Simulation summary

Task: estimate the PBEsol result for DyAs in Fm-3m.
Answer: Hubbard-I promotion energy of an f electron into empty conduction states 4.8 eV

Task: estimate the rev-vdW-DF2 result for H3 Na1 Se2 in P21.
Answer: volume 19 Å^3/atom

Task: estimate the PBEsol result for CaTe3 in Im-3m.
Answer: mass density 5.52 g/cm3 and electronic density of states at the Fermi level N(EF) 0.32 per eV per atom

Task: estimate the r2SCAN+D4 result for Bi1 Cl3 in Cmcm.
Answer: mass density 5.15 g/cm3
Experiment gives Bi1 Cl3 (phase not stated) a density of 4.75 g/cm³ (298 K).

Q: What does r2SCAN give for Nb1 S4 Si1 in C2/m?
A: The formation energy with respect to competing phases is 92 meV/atom and the electronic density of states at the Fermi level N(EF) is 0.19 per eV per atom.

Q: What does r2SCAN give for Rb2KO(NO2) in I4cm?
A: The magnetic moment is 0.0 μ_B/atom.

Q: What does r2SCAN+rVV10 give for Ga4 P4 S13 Se3 in P1?
A: The average electron effective mass is 1.05 m_0.

Task: estimate the r2SCAN+rVV10 result for Ag3 Br1 Se1 in P21/m.
Answer: magnetic moment 0.0 μ_B/atom

Q: What does r2SCAN+rVV10 give for Be1 Cu2 I4 in I-42m?
A: The lowest optic-mode frequency ω_opt,min is 54 cm⁻¹, the wavenumber of the highest vibrational mode at the Brillouin zone center with TO–LO splitting is 443 cm⁻¹ and the Cu vibrational wavenumber (in phase with its own images) is 117 cm⁻¹.

Task: estimate the PBEsol result for Ba1 C1 N2 in P63/mmc.
Answer: formation energy -0.8 eV/atom
In the lab, Ba1 C1 N2 (phase not stated) shows a formation enthalpy of -63.6 kcal/mol (298 K).

Q: What does r2SCAN give for C1 K1 N1 O1 in R3m?
A: The mass density is 1.70 g/cm3 and the atomization energy per atom is 5.10 eV/atom.

Task: estimate the r2SCAN result for NiAs-type RhBi.
Answer: mass density 12.32 g/cm3, formation energy with respect to competing phases -27 meV/atom, atomization energy per atom 4.05 eV/atom and electronic density of states at the Fermi level N(EF) 0.59 per eV per atom
Measurements on RhBi (P63/mmc) find a density of 12.65 g/cm³ (pycnometric).